First-principles data

Crystal; Symmetry; Case; Theory; Result
ordered Mg₀.₂₅Zn₀.₇₅Te; I-42m; (1 0 2) face; r²SCAN; adsorption energy of whole H2 in r2SCAN -0.09 eV
Mn₃Cu₂O₈; C2/m; neutral O vacancy (V_{O}), in the oxygen-rich limit; r²SCAN; formation energy 2.89 eV
Sb2TeSe2; R-3m; -; r²SCAN+D4; "shear modulus 20 GPa; Young's modulus 49 GPa"
Ag₇Ca₂; Cmcm; -; r²SCAN; "shear modulus 26 GPa; Young's modulus 70 GPa"
Ti₂Ni₃Li₅O₁₀; P-1; -; r²SCAN+U; computed band gap 0.71 eV
grumiplucite (HgBi₂S₄); C2/m; -; r²SCAN+rVV10; energy of a vacancy of S in a face 1.26 eV
Ni₃ZrGe₂; C2/m; NSP calculation; r²SCAN+rVV10; formation energy -0.56 eV per atom
V₂Zn₄O₉; P2₁; -; a learned potential, on slabs that it relaxed and DFT didn't; "mean surface energy of the equilibrium shape, from slabs that a learned potential relaxed and DFT didn't 0.90 J/m²; share of the equilibrium shape on its main form of face, from slabs that a learned potential relaxed and DFT didn't 39 %; flatness of the equilibrium shape, from slabs that a learned potential relaxed and DFT didn't 1.05; elongation of the equilibrium shape, from slabs that a learned potential relaxed and DFT didn't 1.02; sphericity of the equilibrium shape, from slabs that a learned potential relaxed and DFT didn't 0.928"
ordered InSe₀.₅S₀.₅; Pmn2₁; -; HSE06; computed band gap 1.55 eV
LaIrCu; Imma; -; r²SCAN; "density 11.91 g/cm³; energy above competing phases 53 meV/atom; cohesive energy 5.48 eV/atom; states at Fermi level 0.43 per eV per atom"
Mg4In5Ga; P-1; -; r²SCAN; net magnetic moment 0.00 μB per atom
TaMn3; P3m1; -; PBEsol; "shear modulus 95 GPa; Young's modulus 253 GPa"
Sb4Te5S; Cm; -; r²SCAN+rVV10; formation energy -0.13 eV per atom
Mg2Ge3O8; C2/m; -; HSE06; "computed least direct gap 5.66 eV; computed band gap with spin-orbit coupling 5.37 eV; density 4.88 g/cm³; energy above competing phases 31 meV/atom"
VCaRbO₄; P2₁/m; -; HSE06; computed least direct gap 5.68 eV
In₇Mg₁₆SbP₈N₃₂; Cm; -; G0W0 with spin-orbit coupling; computed band gap 2.24 eV